DFT results

## SiO2(101) (α-cristobalite, 4.9 single silanols/nm²), band of the Hf-N stretch of N bonded to two C and Hf (mixed with the rock of CH3 bonded to C; one mode per cell) at the reacting site before the step O-Hf(NEtMe)(OH)2* + H2O → O-Hf(OH)3* + HNEtMe (earlier: Hf(NEtMe)4 binds at O-H and loses NEtMe as HNEtMe, then H2O replaces the grafted group's NEtMe with OH, releasing HNEtMe (twice)), 1.6 nm² surface cell
r²SCAN+rVV10 results
remark: not checked against measurements; less sure, as it couples to atoms that were held
infrared intensity (per cell, field normal to the surface): 12 km/mol